First-principles data

At the transition-state theory on optB88-vdW//r2SCAN+rVV10 level, the reaction [C5H7O2]* + HfCp(OMe)3 → OMe* + [C5H7O2]Hf(C5H5)(OMe)2* (HfCp(OMe)3 = (cyclopentadienyl)trimethoxohafnium) at a full inhibitor layer of acetylacetone (enol) (bound by Hacac → C5H7O2* + ½ H2; 2.7 per nm²) on clean Cu(111) (1.48 nm² cell, gas at 10 Pa) (remark: not checked against measurements; a higher saddle may lie on the way; a product has no bond to the surface, and might desorb; an unconfirmed saddle; with estimated vibrations) shows a log10 of the backward rate constant (s⁻¹) at 250 °C of 1.0. At the transition-state theory on rev-vdW-DF2//r2SCAN+rVV10 level, the reaction Mo(CO)6 → Mo(CO)5* + CO* at a full inhibitor layer of thiophene (bound by thiophene → C4H3S* + ½ H2; 3.9 per nm²), less one molecule per cell, on bare TiN(100) (1.78 nm² cell, gas at 10 Pa) (remark: not checked against measurements; other bonds change too; the inhibitors move aside, over an unknown barrier; with estimated vibrations) shows a log10 of the backward rate constant (s⁻¹) at 250 °C of 4.9. According to transition-state theory on r2SCAN+rVV10, the reaction [C4H9S]* + MoCl5 → Cl* + [C4H9S]MoCl4* at a full inhibitor layer of butanethiol (bound by BuSH → C4H9S* + ½ H2; 5.3 per nm²), less one molecule per cell, on W(110), with half a layer of O in threefold hollows (2×1) (1.70 nm² cell, gas at 10 Pa) (remark: not checked against measurements; each molecule is taken to wait as the bound ion; from a constrained structure, not a true saddle; the reference layer relaxed to a lower form; the top may be a constrained point on the way into the layer; with estimated vibrations) has a log10 of the backward rate constant (s⁻¹) at 400 °C of 10.6. At the transition-state theory on rev-vdW-DF2//r2SCAN+rVV10 level, the reaction MoO2(acac)2 → C10H13MoO6* + H* (by C-H scission; MoO2(acac)2 = bis(acetylacetonato)dioxomolybdenum) on bare Ru(0001) (1.57 nm² cell, gas at 10 Pa) (remark: this method missed its lab check on sticking probabilities; a structure isn't fully relaxed) shows a log10 of the backward rate constant (s⁻¹) at 250 °C of 5.1 and a base-10 logarithm of the reactive sticking coefficient, 250 °C of 0.0.